Simulation summary

According to r²SCAN, rhombohedral La5Y3S8 (space group No. 166) has a length of lattice vector a of 8.093 Å and a cell length c of 20.17 Å.
According to r²SCAN, Mn substituting for Co in Sr2CoTeO6 (space group P21/c) (1 in 4) has a length of lattice vector a of 5.659 Å, a unit-cell parameter b of 5.631 Å, a cell length c of 9.755 Å, an average nearest-neighbor distance at the 6-coordinate dopant site of 2.114 Å and a change in average atomic volume of 0.818 %.
According to r²SCAN, hexagonal TiAl2 (space group No. 194) has a length of lattice vector a of 5.115 Å, a cell length c of 8.371 Å, a density of 3.566 g/cm^3, an average nearest-neighbor distance ⟨d_NN⟩ of 2.671 Å and a minimum atomic pair distance r_min of 2.484 Å. In the lab, TiAl2 (I41/amd) shows a density of 3.512 g/cm³ (X-ray density).
At the r²SCAN level, a Hg_{Al} center (14-fold site) in monoclinic CaCu4Al8 (space group No. 12) (1 in 16) shows a length of lattice vector a of 10.21 Å, a unit-cell parameter b of 8.773 Å, a cell length c of 5.151 Å, an average nearest-neighbor distance at the 14-coordinate dopant site of 2.932 Å and a change in average atomic volume of 1.464 %.